DFT results

We ran DD-PBE0 on HSE06 geometries on the point defect Pd_Al in alpha-Al2O3 (charge state -1, total spin 1, approximate point group C3) and found that its total spin-up minus spin-down population of the Al atoms is 0.00 electrons, its total spin-up minus spin-down population of the O atoms is 0.58 electrons and its total spin-up minus spin-down population of the Pd atoms is 1.43 electrons. When the reaction O-SiH2(SiH3)* + O3 → O-SiH(SiH3)(OOOH)* (oxidant's insertion; following O-H* + Si3H8 → O-SiH2(SiH3)* + SiH4; the grafted Si is bonded to one O of the surface) on alpha-cristobalite SiO2 (101) surface, single silanol coverage 4.9 /nm² (slab model with a 1.63 nm² lateral cell) is calculated with transition-state theory on r²SCAN+rVV10 (remark: not checked against measurements; one determinant describes ozone poorly), the log10[k(300 °C)/s⁻¹], starting from the adsorbed state is 10.7 and the log10[k(400 °C)/s⁻¹], starting from the adsorbed state is 10.9. When the band of the Hf-O stretch of OH bonded to Hf and Mo (mixed with the skeletal bend at Mo bonded to Cl and four O; Hf-O stretch of O bonded to Hf and Mo; one mode per cell) at the reacting site after the step O-H* + MoO2Cl2 → O-MoO2Cl* + HCl on OH-terminated amorphous HfO2 (6.7 OH nm⁻²) (computational cell 1.2 nm² in area) is calculated with DFT (PBEsol) (remark: such values missed their lab check in r2SCAN+rVV10; one small patch, and a learned potential made the glass; the product may have lower forms; less sure, as it couples to atoms that were held), the band position (harmonic approximation) is 367 1/cm. When an In atom (neighbours O at 2.02, 2.03, 2.06 and 2.14 Å; nearest metal In at 3.22 Å; 2.37 Å from the defect) at an O vacancy (charge +2; the missing O was bonded to 4 In; nearest metals In at 2.2 Å, In at 2.4 Å, In at 2.5 Å, In at 2.5 Å and In at 3.0 Å) in In-Ga-Zn oxide (amorphous, 3:2:1 metal atomic ratio) is calculated with DFT (r2SCAN) (remark: such values missed their lab check, which had only other elements; a learned potential made the glass), the ¹¹⁵In nuclear quadrupole coupling constant (C_Q) is 311 MHz and the electric-field-gradient (EFG) asymmetry η is 0.85. We ran hybrid DFT (HSE06) on the C_O-Ti_Hf complex in HfZrO4 (Pc, #7) (ordered alloy, lowest-energy configuration for each charge state) (remark: not checked against measurements) and found that its lowest eigenvalue of the elastic dipole tensor in charge state -2, with the Fermi level at the VBM (positive for lattice expansion) is 0.1 eV, its intermediate principal value of the force dipole tensor (elastic dipole, positive for dilation of the crystal) in the -2 charge state, EF at the valence band top is 7.0 eV and its highest elastic dipole principal value for the defect with charge -2, Fermi level at the top of the valence band (expansion positive) is 10.6 eV. We ran rev-vdW-DF2 on the reaction SiHCl3* → SiHCl2* + Cl* on Si-terminated MnP-type RhSi(011) (axes b < a < c) precovered with 3.8 CH2CHCH2 per nm² (slab area 1.58 × 10⁻¹⁴ cm² per cell) (remark: this method missed its lab check on clean surfaces' barriers; the layer has a lower arrangement that the search missed; the layer rearranges into a higher form than its reference, and a lower one may exist; the saddle is mainly another motion than the bond's breaking; further bonds break past the saddle) and found that its reaction barrier measured from the adsorbed reactant is 0.61 eV. When the transition state for diffusion of N into the Si/Ti-terminated C54-TiSi2(131) surface (axes a < b < c, the most weakly bound atom of an adsorbed layer of 9.5 N atoms/nm² (7 per cell), with the others left on the surface, between its most stable site up to 2.15 Å deep and that 2.15 to 4.3 Å deep) is calculated with rev-vdW-DF2 (remark: the layer reconstructs the surface, and other reconstructions may be lower), the maximum displacement d_max of any host atom in response to all N in the supercell is 1.20 Å and the lattice distortion energy of the host per cell, induced by all N atoms together is 4.04 eV. When a Si monovacancy near the interface between HfSiO4 and Si(001) (8.6 Å into the Si from interface 1, upper (001) face of Si against HfSiO4, site bonded to 4 Si, EF at the Si VBM, vs. Si) is calculated with HISS (remark: one site in one model; not checked against measurements), the defect formation energy in charge state +1 is 4.20 eV, the defect formation energy in charge state 0 is 4.69 eV and the defect formation energy in charge state -2 is 6.92 eV. When near-interface V_O, monoclinic ZrO2(001) on amorphous SiO2 (1.9 Å from interface 2 in a-SiO2, coordinated by 2 Si) is calculated with DFT (r2SCAN) (remark: one site in one model; shallow levels aren't counted), the stable charge q for EF at the VBM of monoclinic ZrO2 is 2 e and the lowest-energy charge state with EF at the CBM of monoclinic ZrO2 is 0.00 e. When the point defect Nb_Si in 4H-SiC (P63mc, #186) (4H polytype, charge -1, spin 1, on the quasi-cubic site of Si, about C3v symmetry, nucleus: C with 3 Si at 1.85 Å and 1 Nb at 2.23 Å, 2.23 Å from the atom with the most spin) is calculated with DD-PBE0 on HSE06 geometries, the ¹³C Fermi contact term a is -11.9 MHz, the dipolar ¹³C hyperfine coupling constant T (A∥ = a_iso + 2T) is -0.09 MHz and the atomic spin population (Voronoi partitioning) is 0.046 electrons. We ran ωB97X-D3(BJ) on gaseous W(vtms)(CO)4⁻ (doublet, rearranged, anion of: tetracarbonyl(vinyltrimethylsilane)tungsten) and found that its q_Hirshfeld(W) is 0.06 e and its Hirshfeld spin population on the W atom is 0.31. We ran rev-vdW-DF2 on an ordered monolayer of the phosphonic acid C11H26NO3P (R-PO(OH)2 → RPO3H* + ½ H2, R = 11-aminoundecyl) on clean TiN(100) surface (remark: not checked against measurements; a small difference, which magnifies errors) and found that its differential reaction energy per molecule from 3.20 to 3.74 molecules/nm² (negative = favorable) is -4.5 eV and its differential reaction energy per molecule from 3.74 to 4.48 molecules/nm² (negative = favorable) is -4.3 eV. We ran DFT (r2SCAN) on a vacancy of Ga next to interstitial H in zinc-blende GaP (F-43m) (charge -2, C3v symmetry, local vibrational mode: the 2nd highest of 3, a bend or wag of H across its bond to P, 2-fold degenerate) and found that its harmonic frequency shift on replacing the defect's hydrogen with deuterium is -144.5 1/cm and its harmonic H/D frequency ratio with the defect's H replaced by D is 1.318. When an O atom (bonded to 1 In and 2 Ga; 2.94 Å from the defect) at an O vacancy (charge 0; the missing O was bonded to 3 In and 1 Ga; nearest metals Ga at 1.6 Å, In at 2.0 Å, In at 2.3 Å, In at 2.7 Å and Ga at 3.4 Å) in In-Ga-O in the amorphous phase (In:Ga at. ratio 3:1) is calculated with DFT (r2SCAN) (remark: not checked against measurements; a learned potential made the glass; it may ionize in a larger cell; with the core hole its sign may differ), the ΔEB(O 1s, initial state) with respect to the pristine-film O average is -0.27 eV and the initial-state chemical shift of the O 1s XPS binding energy from the same atom's defect-free value is 0.01 eV. When one Ar atom in CaMgSi2O6 in non-crystalline form (guest in the most stable position of one cell, its centre 2.42 Å from the nearest atom of the empty glass, nearest guest–host pair Ar–O at 2.70 Å) is calculated with r²SCAN on r²SCAN+rVV10 geometries (remark: not checked against measurements; a learned potential made the glass), the solution energy (relative to the free gas, negative if bound) is 0.92 eV. We ran DFT (PBEsol) on the point defect Hf_i in c-BN (lowest-energy structure on the migration pathway) (remark: not checked against measurements) and found that its relaxation volume ΔV_rel of the +2 charge state, Fermi energy at the valence band edge is 26.5 Å3 and its relaxation volume of the defect with charge +2, electron chemical potential at the CBM is 27.3 Å3. When substitutional W on the Mo site with an adjacent H adatom in freestanding single-layer 2H-MoTe2 is calculated with hybrid DFT (HSE06) (remark: the same atoms are lower as another defect; such sites, shapes and spins missed their lab check), the overall spin moment when the charge is 0 is 1 Bohr magnetons, the minimum W–Te distance for defect charge 0 is 2.71 Å, the q_Bader(W), charge state 0 is 0.73 e, the minimum H–Mo distance for defect charge 0 is 1.72 Å, the vertical distance of H above the outermost atomic plane, charge 0 is 0.03 Å and the q_Bader(H), charge state 0 is -0.22 e. When a regular Si-Si bond with added S near the interface of SiO2 on Si(001) (0.2 Å into the amorphous SiO2 from interface 2) is calculated with hybrid DFT (HSE06) (remark: one site in one model; includes a wider rearrangement of the stack; not checked against measurements), the binding energy Eb referenced to an isolated S atom, positive for a bound state, with the defect charge unchanged at 0 is 2.32 eV, the energy gained on binding a free sulfur atom when the Fermi level lies at the valence band maximum of silicon is 2.32 eV, the S binding energy with respect to the isolated atom, Fermi energy at the centre of the Si band gap (positive if binding is favourable) is 2.32 eV and the binding energy relative to an isolated S atom with the Fermi level at the Si conduction band minimum (positive = bound) is 2.32 eV. When the aqueous oxidation of the Si-H bond of SiF3-H by peracetic acid with HF (stepwise oxidation by 1 molar preassociated etchant with 3 added explicit waters) is calculated with r²SCAN-D4/SMD//B3LYP-D4 (remark: this method missed its lab check), the Gibbs free energy barrier at 25 °C (largest rise from the reactants or any preceding minimum, including off-path minima) is 38.5 kJ/mol and the decadic logarithm of the Eyring–Polanyi rate per bond in s⁻¹ at 25 °C with the pre-formed etchant complex at 1 mol dm⁻³ is 6.0. When a surface Mg atom (bonded to 5 O, and to F of the adsorbate; 0.2 Å above the adsorbate-free surface's top heavy atom; one of 2 alike) beside reacted NF3 (split into FN (on Mg and O) and 2 × F (on Mg)) on clean MgO(100) (areal coverage of 0.71 per square nanometer) is calculated with PBEsol ΔSCF on r²SCAN+rVV10 geometries (remark: its lab check passed, but had no case like this; its calibration, in a metal, may not carry over; other products may be lower), the Mg 2p3/2 BE (vs. E_vac of the adsorbate-free surface, one-point calibration to experiment) is 53.57 eV. When the reaction in which H2O2 in water oxidizes the silicon–germanium bond of the SiGe model cluster Si(GeH3)(OH)2-GeH3 (microsolvated by 6 additional H2O, c(etchant) = 1 mol/L, oxidation in multiple steps) is calculated with r²SCAN-D4/SMD//B3LYP-D4 (remark: this method missed its lab check; the change with temperature is unreliable; ωB97M-V's barriers for Ge and SiGe are far above those from measured etch rates), the decadic logarithm of the Eyring–Polanyi rate per bond in s⁻¹ at 80 °C with etchant at 1 mol dm⁻³ is 3.0. When an O atom (bonded to 2 In and 2 Zn; 2.91 Å from the defect) at an O vacancy holding two H (charge 0; as two H on metals; the missing O was bonded to 2 In and 1 Zn; nearest metals Zn at 1.9 Å, In at 2.2 Å, In at 2.4 Å, Zn at 3.2 Å and In at 3.4 Å) in In-Zn-O in the amorphous phase (In:Zn at. ratio 5:1) is calculated with DFT (r2SCAN) (remark: such values missed their lab check; a learned potential made the glass; the structure isn't a minimum in HSE06; the sign means little, as η is near 1), the ¹⁷O quadrupole coupling constant (C_Q) is 3.27 MHz and the electric-field-gradient (EFG) asymmetry η is 0.91. We ran ωB97M-V//ωB97X-D3(BJ) on the gas-phase dissociation Mg(tBu)2 → Mg(tBu) + tBu (remark: not checked against measurements) and found that its ΔE_diss(0 K) is 1.96 eV. We ran PBEsol on r²SCAN geometries on solute Mn atoms in NbSi2 (P6222, #180) (Δμi ≤ 0 and vacancy E_f ≥ 0 as the only bounds on the rich limits, no limits from other compounds) (remark: not checked against measurements) and found that its Q_int (equilibrium, Nb-rich, from the most stable site) is 3.02 eV and its Q_int (equilibrium, Si-rich, from the most stable site) is 4.29 eV.